rock-salt silicon carbide (Fm-3m); PBE+D3(BJ) (remark: doubtful: it includes the strain energy of another functional's geometry); relative energy E_rel (reference: P3m1 structure) 670.2 meV atom⁻¹